Calculated properties

DFT (r2SCAN) run on SrRe2O8 in No. 14 finished: volume = 18.3 Å³ per atom